Computed values

formula & symmetry & system & functional & result \\
\hline
HfSn4Se10 & P-3m1 & Te substituting for Se (site 3 of 5), 1 in 30 & DFT-LDA & theoretical largest energy gap near the Fermi level 0.325 eV; theoretical HOMO-LUMO gap 0.325 eV \\
Ir$_2$InGa & P4/mmm & (110)-oriented surface, 8.4-Å-thick slab & HSE12s+SOC & N(E) within ~0.2 eV of E$_F$ 0.476 states/eV per atom \\